Computed values

Compound	Symmetry	System	Method	Remark	Result
Mo3NbS2Se6	#8	neutral selenium on the molybdenum site (site 1 of 3), calculated in a cell of 24 atoms	r²SCAN+D3(BJ)	-	mean outward NN displacement Δr around the defect 0.101 angstrom; largest atomic shift in the host crystal 0.159 angstrom
Sn2VTi2S10	#12	two-dimensional crystal, 1L	rVV10	-	electronic density of states near the Fermi level (within about 0.2 eV) 0.247 states/eV per atom; spin polarization around the Fermi energy 93.06 %; maximum local spin moment 0.937 μB
Al6Ge5	R-3c	Cl substituting for Al, 1 in 24	DFT (PBEsol)	-	substitutional energy 0.22 eV
Pt3Rh2(110) surface	#139	film 3.9 angstroms in thickness	BEEF-vdW	-	workfunction 5.80 eV
Hg9Cd3S10Se2	#6	-	DFT (PBEsol)	-	volume per atom 25.9 Å³ per atom
PbHfSr2O6(010) surface	#14	film 8.8 angstroms in thickness	HISS	-	calculated smallest valence-to-conduction band gap at the same k-point 3.958 eV
PdPtRuTa	#47	neutral platinum on the tantalum site, vs. pure elements, 32 atoms/cell	MACE-MPA-0 (machine-learned potential)	-	formation enthalpy 2.27 eV
stannite copper cadmium tin selenide	#121	substitutional palladium impurity at the copper site, 10% Pd doping	DFT (r2SCAN)	-	a-axis lattice constant 5.858 angstrom; c 11.52 angstrom; average bond length at the dopant site (4 nearest neighbors) 2.503 angstrom; volume change per atom 0.606 %
Li2RbF3(100) surface	#139	film 3.8 angstroms in thickness	DFT (PBEsol)	-	surface energy 0.40 J m-2
Ni4La2GeP3	#115	substitutional antimony impurity at the germanium site, sublattice concentration 1/4	DFT (r2SCAN)	-	electronic density of states near the Fermi level (within about 0.4 eV) 0.520 states/eV per atom
GaAl2BAs4	Pmm2	Ge substituting for Ga, 1 in 4	DFT (PBEsol)	-	substitutional energy 1.22 eV
CuPdBaSb2	#129	-	hybrid DFT (HSE06)	doubtful	electronic density of states near the Fermi level (within about 0.2 eV) 0.302 states/eV per atom
SnTi2(001) surface	#139	film 18.0 angstroms in thickness	r²SCAN+SOC	-	calculated bandgap energy 0.00 eV
Zn2Si3O8	#12	neutral silicon on the zinc site, calculated in a cell of 26 atoms	HSE12s	-	calculated width of the largest electronic gap close to E_F 2.895 eV; calculated energy gap between occupied and unoccupied states 2.862 eV
MgO8Cl2	#14	substitutional iodine impurity at the chlorine site, sublattice concentration 1/8	HSEsol	-	calculated width of the largest electronic gap close to E_F 5.072 eV; calculated energy gap between occupied and unoccupied states 5.072 eV
PtZr2Si2(100) surface	#71	film 7.6 angstroms in thickness	HSE12	doubtful: it includes the strain energy of another functional's geometry	surface energy 2.44 J m-2